{"compound": "Li4I2Te2O6", "space_group": "P2_1/c", "method": "r²SCAN+rVV10 with independent particles and HSE06's gap, at long wavelengths", "static birefringence Δn (IPA)": 0.701, "static refractive index in the independent-particle approximation": 2.16}
{"compound": "CaMoO3F2", "space_group": "Cc", "method": "hybrid DFT (HSE06)", "calculated VBM–CBM gap [eV]": 4.2}
{"compound": "Be12Co", "space_group": "I4/mmm", "method": "PBE, from the Fermi surface", "mean plasma frequency [eV]": 3.70}
{"compound": "GaNbScC", "space_group": "P6_3mc", "method": "PBEsol, at 300 K with vibrations", "V(300 K) from PBEsol including phonons [A^3/atom]": 15.22}
{"compound": "ThCr2Si2-type Ir2YSi2", "method": "r²SCAN+rVV10", "formation energy [eV per atom]": -1.2}
{"compound": "ScInB2O6", "space_group": "R-3", "method": "DD-r²SCANH with spin-orbit coupling", "difference between the lowest direct and fundamental band gaps (E_dir − Eg) in DD-r2SCANH [eV]": 0.31}
{"compound": "RbCl3", "space_group": "Pnma", "method": "r²SCAN+rVV10", "mass density [g/cc]": 2.75, "energy relative to competing phases [meV per atom]": -39, "cohesion energy [eV per atom]": 2.49}
{"compound": "MoNbTe4", "space_group": "Cm", "method": "r²SCAN with spin-orbit coupling", "r2SCAN average energy separation of spin-split bands at the Fermi level [meV]": 101}
{"compound": "Ti4H3", "space_group": "I-43d", "method": "DFT (r2SCAN)", "net magnetic moment μ [μB per atom]": 0.0}
{"compound": "Ga3Ca4Si5", "space_group": "Pmm2", "method": "DFT (r2SCAN)", "volume [A^3/atom]": 21}
{"compound": "TcLaSi", "space_group": "P4/nmm", "method": "DFT (r2SCAN)", "r2SCAN electron-phonon resistivity at 300 K in the lowest-resistivity direction [μΩ·cm]": 68.66, "resistivity anisotropy ρ_max/ρ_min (r2SCAN)": 1.33, "phonon-limited resistivity at 77 K from the Ziman formula (r2SCAN) [μΩ·cm]": 14.06, "phonon-limited temperature coefficient of resistivity α (r2SCAN, 300 K) [% per K]": 0.36, "τ_Drude (300 K, r2SCAN) [fs]": 10.3, "unscreened plasma frequency ωp from the r²SCAN functional [eV]": 2.52}
{"compound": "TlPSe2S", "space_group": "Cmmm", "method": "hybrid DFT (HSE06)", "calculated VBM–CBM gap [eV]": 1.6}